compound  system  method  remark  result
clean (111) surface of aluminum  C atom (bonded to 3 H and N; C-N 1.47 Å; one of 4 alike) of intact adsorbed Sn(NMe2)4, coverage 0.91 per nm²  r²SCAN+rVV10  partly dissociated, with a bond stretched by over 18%; at best metastable, as a reacted form is lower  shortest C-H bond distance 1.09 Å; longest C–H bond length 1.10 Å; height above the topmost non-hydrogen atom of the adsorbate-free surface 3.2 Å
clean (110) surface of tantalum  C atom (in C8H13Pt; bonded to 3 H and Pt, and to 2 Ta of the surface) of reacted Pt(MeCp)Me3 (split into C8H13Pt (on Ta) and CH3 (on Ta)), coverage 0.81 per nm²  r²SCAN+rVV10  other products may be lower  shortest C-H bond distance 1.10 Å; longest C–H bond length 1.19 Å; interatomic distance between bonded C and Pt atoms 2.16 Å; d_min(C_ads–Ta_surf) 2.46 Å; d_max(C–Ta_surf) 2.68 Å; height above the topmost non-hydrogen atom of the adsorbate-free surface 2.1 Å